Calculated properties

compound & symmetry & functional & small-sphere absorption in water over the 400–700 nm range [μm²/μm³] & small-sphere absorption in water over the 700–1350 nm range [μm²/μm³] \\
\hline
Rh$_{3}$SrSi$_{7}$ & R$\bar{3}$c, no. 167 & DFT-r2SCAN & 9.2 & 3.8 \\
PdNdAs & P6$_{3}$/mmc, no. 194 & DFT-r2SCAN & 14 & 2.6 \\
Bi$_{2}$Ba & P2$_{1}$/m, no. 11 & r2SCAN+rVV10 & 13 & 3.7 \\
Ca2YMgSe4 & P2/m & DFT-r2SCAN & 2.9 & 21 \\
Gd2Co17 & R-3m & DFT-r2SCAN & 12 & 4.5 \\
Zr$_{2}$Hf$_{2}$N$_{3}$ & C2/m, no. 12 & DFT-r2SCAN & 18 & 4.9 \\
K2CoBr2Cl4 & C2/m & r2SCAN+U+rVV10 & 8.7 & 18 \\
CuMo$_{4}$Nb$_{5}$ & P4/mmm, no. 123 & DFT-r2SCAN & 11 & 3.6 \\
La$_{4}$SeS$_{3}$ & Pm$\bar{3}$m, no. 221 & r2SCAN+rVV10 & 45 & 12 \\
Al$_{4}$PtB & I4$_{1}$/amd, no. 141 & DFT-r2SCAN & 9.5 & 9.9 \\
NiAs-type CoAs & - & DFT-r2SCAN & 19 & 5.7 \\
Ga$_{12}$CuY$_{4}$ & Im$\bar{3}$m, no. 229 & DFT-r2SCAN & 10 & 3.0 \\
In$_{2}$ScY$_{2}$ & P4/mbm, no. 127 & DFT-r2SCAN & 26 & 6.1 \\
Ti5AuSb3 & P63/mcm & DFT-r2SCAN & 16 & 5.6 \\
Be$_{2}$AuPt$_{3}$ & P4/mmm, no. 123 & DFT-r2SCAN & 18 & 4.6 \\
MgNb3S6 & P6322 & DFT-r2SCAN & 5.6 & 0.79 \\